First-principles data

r2SCAN+rVV10 run on Pca2₁ HfO2, +2% biaxial strain relative to the polar phase's (101) plane, lowest-energy orientation for this phase finished: average Bader charge of Hf = 2.74 e, average Bader charge of O = -1.37 e
r2SCAN+rVV10 run on Hf0.5Zr0.5O2, o-phase, Pbca, antipolar, epitaxially strained to the (001) plane of the polar phase at -2% biaxial strain, in its own lowest-energy orientation, single Hf16Zr16O64 SQS finished: average Bader charge of Hf = 2.73 e, average Bader charge of Zr = 2.69 e, average Bader charge of O = -1.35 e